r2SCAN gives an In atom (with a share of the trapped electrons; neighbours O at 2.10, 2.18 and 2.29 Å; nearest metal Ga at 2.64 Å; 1.36 Å from the defect) at an O vacancy (charge 0; the missing O was bonded to 1 In, 1 Ga and 1 Zn; nearest metals In at 1.4 Å, Ga at 1.6 Å, Zn at 2.3 Å, Zn at 2.8 Å and Zn at 3.0 Å) in amorphous InGaZnO4 (remark: such values missed their lab check, which had only other elements; a learned potential made the glass) a ¹¹⁵In C_Q of 316 MHz and a η (EFG) of 0.82.
r2SCAN gives an In atom (bonded to 5 O at 2.13 to 2.17 Å) in In2O3 (amorphous) (quenched, defect-free, sample ID 4) (remark: such values missed their lab check, which had only other elements; a learned potential made the glass) a ¹¹⁵In C_Q of 250 MHz and a η (EFG) of 0.61.
HSE06 on r2SCAN geometries predicts that an In atom (bonded to 6 O; 3.20 Å from the defect) at interstitial H (charge +1; as a hydroxyl; nearest metals In at 2.5 Å, In at 2.6 Å, In at 2.6 Å, In at 2.9 Å and In at 3.1 Å) in amorphous In-Ga-Zn oxide (In:Ga:Zn = 10:1:1) (remark: such values missed their lab check, which had only other elements; a learned potential made the glass) has a ¹¹⁵In C_Q of -145 MHz.
r2SCAN with semicore states predicts that an In atom (bonded to 5 O at 2.00 to 2.32 Å) in amorphous In-Ga-Zn oxide (In:Ga:Zn = 2:1:1) (defect-free, quenched sample 5) (remark: such values missed their lab check, which had only other elements; a learned potential made the glass) has a ¹¹⁵In C_Q of -305 MHz.
LAK on r2SCAN geometries gives an In atom (bonded to 4 O at 2.03 to 2.08 Å) in amorphous oxide with a metal composition of In:Ga:Zn = 2:1:2 (quenched, defect-free, sample ID 4) (remark: such values missed their lab check, which had only other elements; a learned potential made the glass) a ¹¹⁵In C_Q of -169 MHz.